At the r2SCAN + T-matrix and Boltzmann transport level, interstitial As in 3C-SiC (space group F-43m) (charge +5, no free-carrier scattering) (remark: this method missed its lab check on dopants that give free carriers; the defect's scattering is probably a little low; may not be converged in the phonon mesh; rough, as it's largely extrapolated to long waves) shows a lattice thermal conductivity at 300 K (1e21 defects/cm³) of 74.3 W/(m K).

According to r2SCAN + T-matrix and Boltzmann transport, O-site N in wurtzite BeO (space group P6<sub>3</sub>mc) (1E20 defects/cc, defect charge -1, free-carrier scattering off) (remark: this method missed its lab check on dopants that give free carriers; the defect's scattering is probably a little low; the change in the bonds probably reaches beyond the atoms calculated) has a lattice thermal conductivity at 300 K (perpendicular to c) of 300 W/(m K) and a lattice thermal conductivity at 300 K (along c) of 295 W/(m K).

According to PBEsol (partly with r2SCAN force constants) + T-matrix and Boltzmann transport, Al-site Hf in corundum (Al<sub>2</sub>O<sub>3</sub>) (uncharged, 1 unpaired spin per defect, 1×10^20 defects per cm³, mean over directions) (remark: the same calculation in r2SCAN missed its lab check; leaves out scattering by the defect's spin or reorientation; may not be converged in the phonon mesh; the force constants are rough; sensitive to a small gap between the defect's levels) has a lattice thermal conductivity at 300 K (with only the defect's mass change) of 26.1 W/(m K) and a lattice thermal conductivity at 300 K (with only the defect's force-constant change) of 32.5 W/(m K).

According to PBEsol (partly with r2SCAN force constants) + T-matrix and Boltzmann transport, substitutional vanadium in C (space group Fd-3m) (defect charge -1, spin moment 2 μ<sub>B</sub>, concentration 1·10²⁰ cm⁻³, neglecting scattering by free electrons and holes) (remark: the same calculation in r2SCAN missed its lab check on dopants that give free carriers; leaves out scattering by the defect's spin or reorientation; from a small supercell, whose images affect the defect strongly) has a lattice thermal conductivity at 300 K (free paths limited by boundaries to 20 nm) of 62.4 W/(m K), a lattice thermal conductivity at 300 K (free paths limited by boundaries to 100 nm) of 162 W/(m K) and a lattice thermal conductivity at 300 K (free paths limited by boundaries to 1000 nm) of 299 W/(m K).

At the PBEsol (partly with r2SCAN force constants) + T-matrix and Boltzmann transport level, Ga-site Si in GaN (1E20 defects/cc, defect charge +1, free-carrier scattering off) (remark: the same calculation in r2SCAN missed its lab check on dopants that give free carriers; the defect's scattering is probably a little low) shows a lattice thermal conductivity at 300 K (perpendicular to c) of 156 W/(m K) and a lattice thermal conductivity at 300 K (along c) of 149 W/(m K).

At the HSE06 (partly with r2SCAN force constants) + T-matrix and Boltzmann transport level, Al-site C in AlN (defects of charge +1 at 1×10²⁰ cm⁻³, no scattering by free electrons or holes, mean over crystal directions) (remark: the same calculation in r2SCAN missed its lab check on dopants that give free carriers) shows a lattice thermal conductivity at 300 K (with only the defect's mass change) of 297 W/(m K).

According to HSE06 (partly with r2SCAN force constants) + T-matrix and Boltzmann transport, Si-site Sb in beta-Si<sub>3</sub>N<sub>4</sub> (space group P6<sub>3</sub>/m) (q = -1, Sb relaxed off-site to a vacancy–interstitial-like geometry, no electron–phonon scattering, defect density 1e20 cm⁻³) (remark: the same calculation in r2SCAN missed its lab check on dopants that give free carriers; the defect's scattering is probably a little low; this method makes the pure crystal's conductivity far too high) has a lattice thermal conductivity at 300 K (perpendicular to c) of 51.2 W/(m K) and a lattice thermal conductivity at 300 K (along c) of 89.6 W/(m K).

At the PBEsol (partly with r2SCAN force constants) + T-matrix and Boltzmann transport level, O-site N in monoclinic Ga<sub>2</sub>O<sub>3</sub> (threefold-coordinated O site with two tetrahedral Ga neighbors, +1 charge state, N displaced off-site, free-carrier scattering neglected, defect concentration 1×10²⁰ cm⁻³, directionally averaged) (remark: the same calculation in r2SCAN missed its lab check on dopants that give free carriers) shows a lattice thermal conductivity at 300 K (with only the defect's mass change) of 17.0 W/(m K).

According to r2SCAN + T-matrix and Boltzmann transport, Mg on Zn's site in ZnInGaO4 (space group R3m) (ordered model, neutral, 1e20 defects/cm³, averaged over directions) (remark: this method missed its lab check; the real, disordered material conducts heat much less well) has a lattice thermal conductivity at 300 K (with only the defect's mass change) of 23.6 W/(m K) and a lattice thermal conductivity at 300 K (with only the defect's force-constant change) of 24.5 W/(m K).

At the r2SCAN + T-matrix and Boltzmann transport level, B-site Cr in cubic BP (defect charge +1, spin moment 2 μ<sub>B</sub>, concentration 1·10²⁰ cm⁻³, neglecting scattering by free electrons and holes) (remark: this method missed its lab check on dopants that give free carriers; leaves out scattering by the defect's spin or reorientation) shows a lattice thermal conductivity at 300 K (with only the defect's mass change) of 215 W/(m K) and a lattice thermal conductivity at 300 K (with only the defect's force-constant change) of 184 W/(m K).

According to HSE06 (partly with r2SCAN force constants) + T-matrix and Boltzmann transport, B-site Ru in c-BN (defects of charge +1, ignoring scattering from mobile carriers) (remark: the same calculation in r2SCAN missed its lab check on dopants that give free carriers; the defect's scattering is probably a little low; from a small supercell, whose images affect the defect strongly) has a lattice thermal conductivity at 300 K (1e17 defects/cm³) of 898 W/(m K), a lattice thermal conductivity at 300 K (1e18 defects/cm³) of 861 W/(m K), a lattice thermal conductivity at 300 K (1e19 defects/cm³) of 722 W/(m K), a lattice thermal conductivity at 300 K (1e20 defects/cm³) of 364 W/(m K) and a lattice thermal conductivity at 300 K (1e21 defects/cm³) of 95.2 W/(m K).

According to PBEsol (partly with r2SCAN force constants) + T-matrix and Boltzmann transport, Mg-site Pt in MgO (1E20 defects/cc, defect charge +2, free-carrier scattering off) (remark: the same calculation in r2SCAN missed its lab check on dopants that give free carriers) has a lattice thermal conductivity at 300 K (with only the defect's mass change) of 41.9 W/(m K).